[rev-vdW-DF2] reaction Ru(tmm)(CO)3* → Ru(tmm)(CO)2* + CO* on Ru(10-11), tmm: trimethylenemethane (remark: the saddle is mainly another motion than the bond's breaking): transition-state Ru–C bond length for the bond being broken = 2.16 Å, ν‡ (magnitude of the imaginary frequency, fixed slab) = 62 cm-1, q_ads(TS), net Bader charge = -1.09 e, zero-point energy contribution to the forward activation barrier = 0.00 eV